Cs₂SnF₄ (cesium tin fluoride) (No. 63) by HSE06 => theoretical band-gap energy 2.71 eV
LaY₅Se₆ (lanthanum yttrium selenide) (No. 12) by HSE06 => theoretical band-gap energy 0.00 eV
Rb3OBr (Pnma) by HSE06 => theoretical band-gap energy 2.38 eV
ZnNiAlO₄ (zinc nickel aluminum oxide) (No. 15) by HSE06 => theoretical band-gap energy 1.91 eV
CaCrIrO₆ (calcium chromium iridium oxide) (No. 163) by HSE06 => theoretical band-gap energy 1.32 eV
Na1 O8 Pd1 S2 (No. 12) by HSE06 => theoretical band-gap energy 2.01 eV
Tl3Tm2SbS6 (C2/m) by HSE06 (remark: 4f levels left out) => theoretical band-gap energy 1.37 eV
CoF2 (Pnma) by r²SCAN+U => theoretical band-gap energy 4.00 eV
FrK₂CoO₂ (francium potassium cobalt oxide) (No. 139) by r²SCAN => theoretical band-gap energy 1.16 eV
EuRhSiN (P4/nmm) by r²SCAN => theoretical band-gap energy 0.00 eV
C₇H₈ClNOZn (No. 19) by HSE06 => theoretical band-gap energy 4.55 eV
Sr₂ZnHfS₅ (strontium zinc hafnium sulfide) (No. 36) by r²SCAN => theoretical band-gap energy 1.38 eV